Computed values

Crystal, System, Functional, Remark, Change in s-orbital occupation in the atomic sphere relative to the same atom in the defect-free structure
amorphous InGaZnO₄, "Ga atom (with a share of the trapped electrons; neighbours O at 1.90, 1.95 and 2.03 Å; nearest metal Zn at 2.57 Å; 1.79 Å from the defect) at an O vacancy holding one H (charge -1; as H on metal; the missing O was bonded to 2 Ga and 1 Zn; nearest metals Zn at 1.6 Å, Ga at 1.8 Å, Ga at 1.9 Å, Zn at 3.2 Å and In at 3.3 Å)", r2SCAN, "a learned potential made the glass; it may ionize in a larger cell; metals trap two of the electrons, and in HSE06 such forms are almost never as stable as charge +1", 0.18